DFT results

DFT (PBE) gives Ti₂ZrHfSi₈ (No. 8) (+2.4% biaxial strain in (001), no Poisson relaxation) an average nearest-neighbour interatomic distance of 2.588 Å, a shortest Si–X distance (X in the first shell) of 2.442 Å and a first-shell Si bond distance (max.) of 3.163 Å.
MACE-MPA-0 (machine-learned potential) gives Sr2HfTiO6 (P4/m) a bulk elastic modulus of 163 GPa.
MACE-MPA-0+D3(BJ) (machine-learned potential) predicts that AlSi₂NbO₈ (No. 119) (remark: without LO-TO splitting) has a highest-frequency Γ mode without LO–TO splitting of 1033 1/cm.
DFT (PBEsol) predicts that PdCoGeSi (No. 31) (keeping the CoNiGeSi lattice) has an electronic DOS in a window of about ±0.2 eV centered on the Fermi energy of 0.270 states/eV per atom.